DFT results

* CsCl-type AuTm (space group Pm-3m, no. 221): HSE06 ΔH_f -0.90 eV atom⁻¹
* orthorhombic YF3 (space group Pnma): r2SCAN+rVV10 ΔH_f -4.54 eV atom⁻¹; vs expt.: formation enthalpy -1720.8 kJ/mol
* Ti2GeC MAX phase (space group P6_3/mmc, no. 194): PBEsol ΔH_f -0.90 eV atom⁻¹
* trigonal Bi2Ba3TeO9 (space group P-3c1, no. 165): HSE06 ΔH_f -1.91 eV atom⁻¹
* tetragonal Pb2RbBr5 (space group I4/mcm, no. 140): PBEsol ΔH_f -1.13 eV atom⁻¹
* quartz-type germania: PET-MAD (a learned potential that was trained on r2SCAN), at its own relaxed structure and not DFT's ΔH_f -1.76 eV atom⁻¹; vs expt.: formation enthalpy -131.7 kcal/mol (quartz type)
* ε-tellurium tetraiodide: r2SCANh ΔH_f -0.13 eV atom⁻¹; vs expt.: TeI4 (phase not stated): formation enthalpy -35.9 kJ/mol (298.15 K, heat of solution)
* C40 VSi2 (space group P6422): optB86b-vdW ΔH_f -0.47 eV atom⁻¹; vs expt.: formation enthalpy -125.6 kJ/mol, or -0.4339 eV/atom (hexagonal)